DD-PBE0 on HSE06 geometries gives the Pt–C complex (Pt_Si–C_i) in Si (elemental silicon) (charge -1, spin 1/2, about Cs symmetry, nucleus: Si with 4 Si at 2.34 to 2.36 Å, 5.27 Å from the atom with the most spin, mean of 2 alike) a local spin population from Voronoi analysis of 0.014 electrons.